Calculated properties

freestanding (112)-oriented tetragonal Hf0.5Zr0.5O2 (P42/nmc) thin film with a thickness of 12 cation layers, hkl relative to a 3.6 Å × 3.6 Å × 5.2 Å cell, alternating Hf and Zr cation planes, unpassivated
functional: r2SCAN+rVV10
remark: the same calculation in HSE06 missed its lab check; it may have no barrier to the lower form; only metastable; the k-mesh can miss a band edge
mean bulk-based ionization potential (IP) of the top and bottom surfaces: 7.26 eV

a free-standing (010) film of 6 cation layers cut from polar orthorhombic (Pca21) ZrO2, polar axis c, with 1 × (3 O replaced by 2 N) on each face per 27 Å² cell
functional: one-shot HSE06 on r2SCAN+rVV10 orbitals and geometries
remark: this method missed its lab check; the k-mesh can miss a band edge
mean bulk-based ionization potential (IP) of the top and bottom surfaces: 6.77 eV

m-HfO2 (001) slab in vacuum (P21/c, 6 cation layers), O → 2 F substitution, 2 per 26 Å² on each side
functional: r2SCAN+rVV10
remark: not checked against measurements; the k-mesh can miss a band edge
ionisation energy I (mean of top and bottom faces): 9.59 eV
electron affinity averaged over both surfaces: 4.90 eV
calculated bandgap (counting any surface states): 4.7 eV

4-cation-layer free-standing (100) slab of α-PbO2-structured TiO2 (Pbcn), 4.5 x 5.5 x 4.9 Å reference cell for hkl, uncovered surfaces
functional: HSE06 on r2SCAN+rVV10 geometries
remark: this method missed its lab check; the k-mesh can miss a band edge
mean bulk-based ionization potential (IP) of the top and bottom surfaces: 8.94 eV

freestanding (10-10)-oriented film of wurtzite ZnO (P63mc, 6 cation layers thick), 2×1 slab model with a 34 Å² cross section, 3 HF added to each of its two faces
functional: r2SCAN+rVV10
remark: not checked against measurements; sensitive to the arrangement of H; the k-mesh can miss a band edge
ionisation energy I (mean of top and bottom faces): 6.49 eV
electron affinity averaged over both surfaces: 4.91 eV
calculated bandgap (counting any surface states): 1.6 eV

m-HfO2 (-111) slab in vacuum (P21/c, 6 cation layers), Al-doped in the first subsurface cation layer, 2 Al on Hf sites and 1 oxygen vacancy per 44 Å², unpassivated
functional: r2SCAN+rVV10
remark: not checked against measurements; the k-mesh can miss a band edge
dopant-side surface ionization potential: 6.56 eV
ionization energy I of the face farther from the dopants: 6.84 eV
electron affinity E_ea of the film face nearer the dopant atoms: 2.26 eV
E_EA at the face opposite the dopant side: 2.54 eV
calculated bandgap (counting any surface states): 4.3 eV

free-standing rs-GaN(100) (bulk space group Fm-3m, thickness of 5 cation layers), bare surfaces
functional: one-shot HSE06 on r2SCAN+rVV10 orbitals and geometries
remark: not checked against measurements; the k-mesh can miss a band edge
ionisation energy I (mean of top and bottom faces): 5.27 eV
electron affinity averaged over both surfaces: 4.22 eV
calculated bandgap (counting any surface states): 1.1 eV

freestanding (100)-oriented rutile GeO2 (P42/mnm) film 10 cation layers thick, bare surfaces
functional: r2SCAN+rVV10
remark: not checked against measurements; the k-mesh can miss a band edge
ionisation energy I (mean of top and bottom faces): 8.69 eV
electron affinity averaged over both surfaces: 6.08 eV
calculated bandgap (counting any surface states): 2.6 eV

freestanding (0001)-oriented film of wurtzite AlN (P63mc, 6 cation layers thick), 2×2 cell (33 Å²), adsorbed ion pairs at 3 per cell, F⁻ on the positive face, H⁺ on the negative face
functional: one-shot HSE06 on r2SCAN+rVV10 orbitals and geometries
remark: not checked against measurements; sensitive to the arrangement of H; the k-mesh can miss a band edge
ionization potential (IP) on the positive-polarization side: 9.92 eV
ionisation energy at the polarisation's negative face: 4.54 eV
E_ea (positively polarised face): 6.19 eV
P− surface electron affinity: 0.81 eV
calculated bandgap (counting any surface states): 3.7 eV

free-standing θ-Al2O3(100) slab (C2/m) with 6 cation layers, 2×1 slab supercell, top and bottom each binding 1 NH3 per 33 Å² cell, (hkl) in the 11.8 × 2.9 × 5.6 Å setting
functional: one-shot HSE06 on r2SCAN+rVV10 orbitals and geometries
remark: not checked against measurements; sensitive to the arrangement of H; the k-mesh can miss a band edge
ionisation energy I (mean of top and bottom faces): 5.28 eV